DFT results

Calculations on the potassium thallium selenide KTl3Se2 (No. 12) with r2SCAN with independent particles and HSE06's gap yield a spread of the onset of absorption between polarisations of 0.19 eV, an electronic permittivity by independent particles of 8.35, a limiting solar efficiency of a film 500 nm thick of 11.2 % and an absorption coefficient at 589 nm of 11.22 per μm.
Calculations on Al2SiTe (P-3m1) with r2SCAN+rVV10 with independent particles and HSE06's gap yield a spread of the onset of absorption between polarisations of 0.88 eV, an electronic permittivity by independent particles of 10.31, a limiting solar efficiency of a film 500 nm thick of 5.9 % and an absorption coefficient at 589 nm of 5.10 per μm.
With r2SCAN with independent particles and HSE06's gap, we obtain for K2NiF4-type Ba2SnO4 (gap: HSE06, wavelength: 470, thickness: 500) a spread of the onset of absorption between polarisations of 0.01 eV, an absorption coefficient at 470 nm of 0.00 per μm, a limiting solar efficiency of a film 500 nm thick of 0.0 %, an electronic permittivity by independent particles of 3.77 and a Abbe number of 38.9.
With r2SCAN+U with independent particles and r2SCAN+U's gap, we obtain for CuNbO3F (No. 2) a spread of the onset of absorption between polarisations of 0.36 eV, an electronic permittivity by independent particles of 4.92, an absorption coefficient at 589 nm of 0.00 per μm and a limiting solar efficiency of a film 30 nm thick of 3.8 %.